DFT results

Within SCAN, rhombohedral ordered MgS0.2Te0.8 [R3m] is found to have a calculated bandgap of 2.4 eV.

monoclinic C3GeSi5Sn3 [Cm] was studied in DFT (r2SCAN), where its lowest ω_opt(Γ) (< 0 if imaginary) equals 103.0 cm-1.

Within hybrid DFT (HSE06), rhombohedral ordered Mg0.5Cd0.25Zn0.25O [R3m] (+3% [0001] uniaxial strain, lateral dimensions fixed) is found to have a calculated minimum direct band gap of 2.818 eV.

Nb3W5 [Pmm2] was studied in DFT (r2SCAN), where its lattice constant a equals 5.094 Å, its b-axis length equals 5.152 Å, its c-axis length equals 5.139 Å, its density equals 14.75 g/cm3 and its ⟨d_NN⟩ equals 2.628 Å.

orthorhombic PbSi7 [Cmm2] was studied in GFN1-xTB (tight binding), where its near-Fermi-level density of states (DOS, window half-width ≈ 0.2 eV) equals 0.241 states/eV per atom.

rhombohedral Au3Pt2 [R-3m] was studied in EAM (force field), where its V/N equals 17 Å³ per atom.

Within r²SCAN+SOC, PtIn2 [Fm-3m] (+1.5% shear strain between [110] and [001]) is found to have a near-Fermi-level density of states (DOS, window half-width ≈ 0.2 eV) of 0.369 states/eV per atom, an average band velocity magnitude at E_F of 11.34 10⁵ m/s, an elastic strain energy of 0.575 meV atom⁻¹ and a shearing stress of 0.508 GPa.

Sr2TeBr2 [R-3m] (+1.5% uniaxial strain along [0001]) was studied in r²SCAN+D3(BJ), where its calculated minimum direct band gap equals 3.740 eV.

tetragonal ordered Hf0.5Ti1.5Cu [P4mm] was studied in DFT (r2SCAN), where its intrinsic resistivity at 300 K equals 37 μΩ cm.

Within hybrid DFT (HSE06), tetragonal NbO4Pb2 [I4/mmm] is found to have a near-Fermi-level density of states (DOS, window half-width ≈ 0.2 eV) of 0.351 states/eV per atom.

Cs5HBr3F [Cm] was studied in optPBE-vdW, where its calculated minimum direct band gap equals 3.287 eV.

monoclinic Cu2MgS3SiTe [Cm] was studied in r²SCAN+rVV10, where its calculated bandgap equals 1.5 eV.

Within DFT (LDA), hexagonal AgAsY [P-6m2] (at the lattice parameters of YPdAs) is found to have a calculated bandgap of 0.0 eV.

Within HSE12s, rhombohedral BaCoLa2 [R3m] is found to have a near-Fermi-level density of states (DOS, window half-width ≈ 0.2 eV) of 0.844 states/eV per atom and an average band velocity magnitude at E_F of 3.213 10⁵ m/s.

Within DFT (PBEsol), cubic CsF6FrPb2 [Fm-3m] (remark: without LO-TO splitting) is found to have a highest optical phonon frequency at Γ of 418 cm-1.

Within DFT (r2SCAN), ZrPd2 [I4/mmm] is found to have a near-Fermi-level density of states (DOS, window half-width ≈ 0.2 eV) of 0.567 states/eV per atom and an average band velocity magnitude at E_F of 3.932 10⁵ m/s.